Formula & System & Method & Remark & Binding energy of 2 H atoms relative to separate interstitials 5.8 Å into amorphous Al$_{2}$O$_{3}$ (positive if bound), Fermi level at the amorphous In$_{3}$GaZn$_{2}$O$_{8}$ valence-band edge [eV] & E$_{b}$ (positive = bound) vs. 2 isolated interstitial H atoms 5.8 Å into a-Al$_{2}$O$_{3}$, E$_{F}$ at midgap of a-In$_{3}$GaZn$_{2}$O$_{8}$ [eV] \\
\hline
an O vacancy with added 2 H near the interface of amorphous Al2O3 on amorphous In3GaZn2O8 & 0.4 Å into the amorphous Al2O3 from interface 2 & HSE06 & one site in one model; a nearby site is lower; a lower state of another sort isn't counted; includes a wider rearrangement of the stack; a lower structure may be missing; the passivant doesn't stay bonded at the defect; the defect moves or rebonds away from this site; its depth differs with its charge; not checked against measurements & -0.59 & -0.59 \\